First-principles data

PW91 run on Pt in Fm-3m finished: DOS within ~0.4 eV of EF = 1.564 states/eV per atom
DFT-PBEsol run on GeSi3W2 in Amm2, #38, point defect Va_Ge^{0}, supercell size: 36 atoms finished: DOS within ~0.4 eV of EF = 0.302 states/eV per atom
DFT-PBE run on CGeSi14 in P3m1, #156 finished: DOS within ~0.4 eV of EF = 0.057 states/eV per atom
DFT (LDA) run on Al4NiRu3 in Im-3m, #229, point defect Pt_Ni, sublattice concentration 1/4 (remark: doubtful) finished: DOS within ~0.4 eV of EF = 0.518 states/eV per atom